Calculated properties

tellurium-doped diamond (Fd-3m, 1.56% of C sites substituted, 2.8×10²¹ cm⁻³), periodic array of neutral dopants, at the undoped r2SCAN lattice, site symmetry 3m, no spin-orbit coupling / TASK on r2SCAN geometries (remark: not checked against measurements; another form is close in energy, and other methods may prefer it) / energy shift upon doping of the lowest component of the split valence band maximum: 0.073 eV / spectral weight of the lowest VBM-derived level: 60 % / energy shift upon doping of the second-lowest component of the split valence band maximum: 0.126 eV / spectral weight (SW) of the second lowest of the levels split from the top of the valence band: 30 %
In2O3 (Ia-3) with Se on 4.17% of the O sites (1.9×10²¹ cm⁻³), periodic array of neutral dopants, at the undoped r2SCAN lattice, no spin-orbit coupling / HSE06 on r2SCAN geometries (remark: not checked against measurements) / energy shift upon doping of the lowest component of the split valence band maximum: -0.141 eV / spectral weight of the lowest VBM-derived level: 20 % / energy shift upon doping of the second-lowest component of the split valence band maximum: -0.018 eV / spectral weight (SW) of the second lowest of the levels split from the top of the valence band: 62 %